When NaIn3S5 (Pbam, No. 55) is calculated with r2SCAN, the volume is 21.5 Å³ per atom.
When Pb4Bi3 (P6_3/m, No. 176) is calculated with r2SCAN, intrinsic part, bands filled at 300 K, the spin-Hall conductivity (SHC) at the r²SCAN level is 775 ħ/e S/cm and the SHC for spin along the spin-current direction (r2SCAN) is 108 ħ/e S/cm.
We ran HSE06 on Sr2CaHgB4O10 (P-1, No. 2) and found that its calculated band gap is 4.04 eV.
When BiSc4O5 (I-4m2, No. 119) is calculated with r2SCAN, the volume is 14.8 Å³ per atom.
When a (210) slab of BeSiP2 (P-4m2, No. 115) is calculated with r2SCAN, the γ_surf is 1.36 J m-2.
We ran r2SCAN on WO3 (Aea2) (temperature: 300) and found that its largest principal value of the r2SCAN BTE lattice thermal conductivity tensor at 300 K is 8.16 W/mK, its isotopically pure average lattice thermal conductivity at 300 K (r2SCAN, BTE) is 4.52 W/mK, its r2SCAN BTE 4ph share of heat-carrying phonon scattering at T = 300 K is 6.8 %, its phonon mean free path at 50% cumulative lattice thermal conductivity at 300 K (BTE, r2SCAN) is 19.4 nm, its lattice thermal conductivity κa at 300 K from r2SCAN BTE calculations is 8.16 W/mK and its κL along b at 300 K (r2SCAN, phonon BTE) is 2.41 W/mK.
We ran r2SCAN on MgCo2O4 (Pnma, No. 62) and found that its lattice thermal conductivity κa at 300 K from r2SCAN BTE calculations is 6.80 W/mK, its κL along b at 300 K (r2SCAN, phonon BTE) is 26.19 W/mK, its lattice contribution to the c-axis thermal conductivity at 300 K from Boltzmann transport theory at the r2SCAN level is 9.64 W/mK, its phonon mean free path at 50% cumulative lattice thermal conductivity at 300 K (BTE, r2SCAN) is 23.4 nm, its isotopically pure average lattice thermal conductivity at 300 K (r2SCAN, BTE) is 14.39 W/mK and its r2SCAN BTE 4ph share of heat-carrying phonon scattering at T = 300 K is 8.4 %.
When InGa3 (Cmcm, No. 63) is calculated with r2SCAN+rVV10, the net spin moment is 0.00 μ_B/atom.